1. CrPt5Sb in P4/mmm, no. 123: r²SCAN average volume per atom 16.8 Å³ per atom